Computed values

orthorhombic zinc tantalate, substitutional manganese on the zinc site (Mn_{Zn}), at the chemical potential limit most favorable to the defect by r2SCAN with HSE06 band edges => formation energy at the VBM for charge state 0 0.04 eV
PbTi2O6 (C2/m, no. 12), substitutional niobium on the titanium site (Nb_{Ti}), at the chemical potentials of the host's decomposition phases by r2SCAN with HSE06 band edges (remark: further charges may be stable) => formation energy at the VBM for charge state +1 -1.75 eV, formation energy at the VBM for charge state 0 0.47 eV
Sr2VN3 (C2/c, no. 15), native vanadium interstitial, at the chemical potential limit most favorable to the defect by r2SCAN with HSE06 band edges => formation energy at the VBM for charge state +2 0.14 eV
Cu2ScInO4 (P-3m1, no. 164), substitutional zirconium on the scandium site (Zr_{Sc}), at the chemical potential limit most favorable to the defect by r2SCAN with HSE06 band edges (remark: further charges may be stable) => formation energy at the VBM for charge state +1 -0.26 eV
Ti3O3N2 (Cmcm, no. 63), substitutional chlorine on the oxygen site (Cl_{O}), 8f (0, 0.04, 0.12), at equilibrium with the competing phases the host would decompose into by r2SCAN with HSE06 band edges (remark: further charges may be stable) => formation energy at the VBM for charge state +1 -0.26 eV
Sr5Ga6O14 (P2_1/c, no. 14), substitutional nitrogen on the oxygen site (N_{O}), 4e site at (0.34, 0.24, 0.64), most favorable growth conditions for the defect by r2SCAN with HSE06 band edges => formation energy at the VBM for charge state +2 -0.29 eV
zinc-blende cadmium monosulfide, substitutional fluorine on the sulfur site (F_{S}), at the chemical potential limit most favorable to the defect by r2SCAN with HSE06 band edges (remark: further charges may be stable) => formation energy at the VBM for charge state -1 3.58 eV
Y6TeO12 (R-3, no. 148), substitutional carbon on the oxygen site (C_{O}), Wyckoff position 18f (0.04, 0.18, 0.89), at the chemical potential limit most favorable to the defect by r2SCAN with HSE06 band edges => formation energy at the VBM for charge state +3 -1.64 eV